First-principles data

Formula; Space group; Case; Functional; Remark; Result
AgBO2; C2/c; -; DD-r2SCANH; -; calculated band gap 4.30 eV
Cu7GaSi2 (100) surface; I4/mmm; 4.0 Å film; DFT-HSE06; doubtful: it includes the strain energy of another functional's geometry; E_surf 0.97 J m-2
SrRh2Bi2 (010) surface; P21/m; 9.5 Å film; MS0; -; calculated band gap 0.00 eV
Sr2GaSbP (100) surface; P21/m; 13.9 Å film; mBEEF; -; density of states within about 0.2 eV of the Fermi energy 0.363 states/eV per atom
Ti5Te4 (101) surface; I4/m; 13.8 Å film; DFT-HSE06; doubtful: it includes the strain energy of another functional's geometry; E_surf 1.15 J m-2
Ga2AlN2As; P3m1; S substituting for As (next to 1 Al and 3 Ga), 25% S; DFT (LDA); doubtful: the cells may differ in a second way, such as a distortion that only some of them made, so their differences needn't come from the stated change; density of states within about 0.4 eV of the Fermi energy 0.150 states/eV per atom
SnTe2; P63mc; Bi replacing Sn, 1 in 8; rVV10; -; ΔE_sub 0.16 eV
ordered Mg0.5Cd0.5O; I-42d; neutral vacancy on the Mg sublattice, 32-atom cell, from the pure elements; AM05; doubtful: it includes the strain energy of another functional's geometry; energy of formation 8.70 eV